BaMn₂Bi₂ intermetallic (I4/mmm), (101) slab, Bi termination above Mn, from the bulk band edges | HSE06 hybrid DFT | valence band maximum below the vacuum level 4.55 eV
zircon-type ThGeO₄(100) surface, O termination above ThGeO₂, from the bulk band edges | r2SCAN meta-GGA | valence band maximum below the vacuum level 7.57 eV
Cs(C₂HO₄)(C₂H₂O₄)·2H₂O(1̄21) surface (P1̄), O termination above O and H, from the bulk band edges | HSE06 hybrid DFT | valence band maximum below the vacuum level 7.77 eV
beta-MgSO₄(021) surface, 0.5 O (out of MgSO₂) termination above half a layer of O, half a layer of O, MgSO₁.₅ (out of MgSO₂) and O, from the bulk band edges | r2SCAN meta-GGA | valence band maximum below the vacuum level 8.29 eV